{"compound": "Pd6AuIn5", "space_group": "Immm", "system": "(001) surface, 20.5 Å film", "method": "DFT-r2SCAN", "E_surf [J m⁻²]": 0.93}
{"compound": "IrSbAs", "space_group": "No. 14", "system": "(001)-oriented surface, thickness t = 8.8 Å", "method": "DFT-r2SCAN", "E_surf [J m⁻²]": 1.26}
{"compound": "Zr-Ni-In compound Zr₂Ni₂In", "space_group": "No. 65", "system": "(110)-oriented surface, thickness t = 11.3 Å", "method": "DFT-PBEsol", "E_surf [J m⁻²]": 2.09}
{"compound": "La-In compound La₅In₃", "space_group": "No. 140", "system": "(101)-oriented surface, thickness t = 5.5 Å", "method": "DFT-r2SCAN", "E_surf [J m⁻²]": 0.79}
{"compound": "WPd3", "space_group": "I4/mmm", "system": "(100) surface, 7.7 Å film", "method": "DFT-PBEsol", "E_surf [J m⁻²]": 2.43}
{"compound": "Pb4CdS5", "space_group": "I4", "system": "(110) surface, 12.9 Å film", "method": "TM", "remark": "doubtful: it includes the strain energy of another functional's geometry", "E_surf [J m⁻²]": 0.36}
{"compound": "Sc-Ir-Ag compound Sc₆IrAg₅", "space_group": "No. 65", "system": "(010)-oriented surface, thickness t = 21.4 Å", "method": "HISS", "remark": "doubtful: it includes the strain energy of another functional's geometry", "E_surf [J m⁻²]": 1.20}
{"compound": "MgCdSSe", "space_group": "No. 156", "system": "(112̄0)-oriented surface, thickness t = 4.2 Å", "method": "DFT-r2SCAN", "E_surf [J m⁻²]": 0.41}
{"compound": "Zr-Zn-Al compound Zr₄Zn₃Al", "space_group": "No. 123", "system": "(110)-oriented surface, thickness t = 8.6 Å", "method": "DFT-r2SCAN", "E_surf [J m⁻²]": 1.71}
{"compound": "La-Y-In compound La₄YIn₅", "space_group": "No. 123", "system": "(110)-oriented surface, thickness t = 10.8 Å", "method": "PET-OMat-S (machine-learned potential)", "E_surf [J m⁻²]": 0.71}
{"compound": "Ca-Pd-Au compound Ca₂Pd₂Au₃", "space_group": "No. 12", "system": "(110)-oriented surface, thickness t = 12.0 Å", "method": "PET-OMat-S (machine-learned potential)", "E_surf [J m⁻²]": 0.93}
{"compound": "CsHgBrI₂", "space_group": "No. 11", "system": "(010)-oriented surface, thickness t = 10.1 Å", "method": "DFT (LDA)", "remark": "doubtful: it includes the strain energy of another functional's geometry", "E_surf [J m⁻²]": 0.10}
{"compound": "Ta-W-Mo compound Ta₂WMo₈", "space_group": "No. 12", "system": "(001)-oriented surface, thickness t = 6.8 Å", "method": "DFT-r2SCAN", "E_surf [J m⁻²]": 3.53}
{"compound": "InSb2Se", "space_group": "P-1", "system": "(010) surface, 13.9 Å film", "method": "DFT-HSE06", "E_surf [J m⁻²]": 0.02}
{"compound": "Ag2CuAl4", "space_group": "Imm2", "system": "(010) surface, 5.8 Å film", "method": "EAM (force field)", "remark": "doubtful: the cell's symmetry or starting geometry may have kept it from a lower structure", "E_surf [J m⁻²]": 1.07}
{"compound": "VCr", "space_group": "Cmmm", "system": "(010) surface, 10.4 Å film", "method": "r²SCAN+rVV10", "remark": "doubtful: it includes the strain energy of another functional's geometry", "E_surf [J m⁻²]": 3.27}
{"compound": "Ta5WRu4", "space_group": "P4/mmm", "system": "(110) surface, 9.0 Å film", "method": "DFT-PBEsol", "E_surf [J m⁻²]": 2.49}
{"compound": "W-Rh compound WRh₅", "space_group": "No. 189", "system": "(101̄0)-oriented surface, thickness t = 16.3 Å", "method": "DFT-HSE06", "remark": "doubtful: it includes the strain energy of another functional's geometry", "E_surf [J m⁻²]": 2.77}
{"compound": "La-Pd-Au compound La₃Pd₂Au₃", "space_group": "No. 63", "system": "(010)-oriented surface, thickness t = 10.5 Å", "method": "PET-OMAD-S (machine-learned potential)", "E_surf [J m⁻²]": 0.84}
{"compound": "RhCu4Zn5", "space_group": "P4/mmm", "system": "(110) surface, 8.3 Å film", "method": "DFT-HSE06", "remark": "doubtful: it includes the strain energy of another functional's geometry", "E_surf [J m⁻²]": 1.28}
{"compound": "Y₃GaSe₂ (yttrium gallium selenide)", "space_group": "No. 71", "system": "(010)-oriented surface, thickness t = 8.6 Å", "method": "HSEsol", "remark": "doubtful: it includes the strain energy of another functional's geometry", "E_surf [J m⁻²]": 0.82}
{"compound": "double perovskite Y₂CoMnO₆", "system": "(010)-oriented surface, thickness t = 11.1 Å", "method": "AM05", "remark": "doubtful: it includes the strain energy of another functional's geometry", "E_surf [J m⁻²]": 1.40}
{"compound": "TiCuB (titanium copper boride)", "space_group": "No. 63", "system": "(001)-oriented surface, thickness t = 6.0 Å", "method": "DFT-PBEsol", "E_surf [J m⁻²]": 3.11}
{"compound": "SrZnO2", "space_group": "Pna21", "system": "(010) surface, 10.8 Å film", "method": "HISS", "remark": "doubtful: it includes the strain energy of another functional's geometry", "E_surf [J m⁻²]": 0.74}